Computed values

* ZrO2 in Pnma, No. 62, neutral vacant Zr site (Va_Zr), 24-site supercell: PBE0@PBE calculated largest gap near EF 3.062 eV, calculated E_gap (HOMO-LUMO) 2.676 eV, total spin magnetic moment of the cell 4 μ_B, largest on-site spin moment 0.513 μ_B; vs observed: undoped ZrO2 (phase not stated): band gap = 5.8 eV (indirect)
* Ge5SiN8 in R-3m, No. 166, neutral vacant Ge site (Va_Ge) (6-fold site), 28-site supercell: PBE (remark: doubtful: the moment doesn't fit the electron count, so bands are partly filled on this k-mesh) calculated largest gap near EF 1.623 eV, calculated E_gap (HOMO-LUMO) 0.000 eV
* BiSb3SeTe5 in Cm, neutral Te vacancy (site 3 of 5), 30-atom cell: PBEsol0 calculated largest gap near EF 0.929 eV, calculated E_gap (HOMO-LUMO) 0.929 eV
* RbNaH2O2 in Pm, No. 6, neutral F at an interstitial site (F_i), 36-atom supercell, +1% in-plane biaxial strain, (001)-oriented in the ordered crystal's frame: LDA calculated largest gap near EF 2.730 eV, calculated E_gap (HOMO-LUMO) 0.000 eV